Simulation summary

Compound, Space group, System, Theory, Remark, Result
HfO4Zr, No. 65, -, HSE06@PBE, -, computed band-gap energy 5.5 eV
N2TaW, No. 25, "V_W^0, 32-atom cell, from the pure elements", vdW-DF, doubtful: it includes the strain energy of another functional's geometry, E_f -2.8 eV
Al3Ni, No. 166, "(11-20) surface plane, 7.2 Å film", GGA-PBE, -, electronic DOS in a window of about ±0.2 eV centered on the Fermi energy 0.486 states/eV per atom
BiMn, No. 194, "(11-20) surface plane, 4.3 Å film", GGA-PBE, -, E_surf 0.6 J/m²
ScSbTe3, P2/m, -, r2SCAN+rVV10, doubtful: it includes the strain energy of another functional's geometry, enthalpy of formation -0.8 eV per atom
Hf3C2N, I4/mmm, "(001) surface, 20.6 Å film", GGA-PBEsol, -, mean nearest-neighbour (NN) spacing 2.242 Å; slab thickness between the outermost nuclei 18.26 Å; minimum distance between any two atoms 2.147 Å
NbP2Ta, No. 25, -, r2SCAN meta-GGA, -, enthalpy of formation -1.1 eV per atom
AlAs2Sc, No. 166, "Zn_Al, 1 in 7", vdW-DF, -, electronic DOS in a window of about ±0.4 eV centered on the Fermi energy 0.191 states/eV per atom
NY, -, "thin film exposing the (001) face, about 7 Å thick", GGA-PBEsol, -, computed band-gap energy 0.2 eV
AsGaIn2P2, No. 44, "(0 1 0) surface plane, 6.1 Å film", r2SCAN meta-GGA, -, E_surf 0.8 J/m²
Cs2Pt3S4, Fmmm, -, GGA-PBEsol, -, direction-averaged optical dielectric constant 6.329; mean long-wavelength refractive index 2.516
GeHf2O8Si, No. 8, -, GGA-PBE, doubtful: the cell and its end members may not have kept one structure, alloy formation enthalpy from the Ima2 parent compounds HfSiO4 and HfGeO4 0.990 meV/atom
AsPt, No. 194, "(11-20) surface plane, 7.8 Å film", DFT-LDA, doubtful: it includes the strain energy of another functional's geometry, E_surf 0.8 J/m²
ClINaRb, No. 99, -, GGA-PBEsol, -, computed band-gap energy 3.6 eV
HgZnS2, P3m1, -, HSE06@PBE, -, computed band-gap energy 1.5 eV
CaGa2, P63/mmc, "(10-10) surface, 11.5 Å film", DFT-LDA, "doubtful: the cells may differ in a second way, such as a distortion that only some of them made, so their differences needn't come from the stated change", vacuum work function 4.2 eV
C5Si4Sn, No. 82, "C_Si^0, 40-atom cell, from the pure elements", GGA-PBEsol, -, E_f 3.7 eV
In2SeTe, No. 31, "V_In^0 (site 1 of 4), 32-atom cell, from the pure elements", r2SCAN+rVV10, doubtful: it includes the strain energy of another functional's geometry, E_f 2.2 eV
Br2ClCsPb, No. 123, -, r2SCAN meta-GGA, -, enthalpy of formation -1.6 eV per atom
Sb2Th, No. 129, "(1 0 0) surface plane, 8.7 Å film", GGA-PBEsol, -, electronic DOS in a window of about ±0.2 eV centered on the Fermi energy 0.680 states/eV per atom
ZnHgTe2, R3m, "(11-20) surface, 11.3 Å film", PBE+D3(BJ), doubtful: it includes the strain energy of another functional's geometry, E_surf 0.3 J/m²
CoNi2O3, No. 164, "V_Co^0, 24-atom cell", GGA-PBEsol, -, electronic DOS in a window of about ±0.4 eV centered on the Fermi energy 0.987 states/eV per atom; spin polarization around the Fermi energy -29.58 %; M_tot per cell 17.71 μB; highest spin magnetic moment among all atomic sites 2.206 μB
GeSn, No. 216, "(1 1 0) surface plane, 11.0 Å film, hydrogen-capped", GGA-PBE, -, z_max − z_min of the non-H nuclei in the slab 8.683 Å; d_min (non-H atoms only) 2.660 Å
Y4Ti3SnO14, R-3m, -, GGA-PBEsol, -, electron band mass 1.51 m0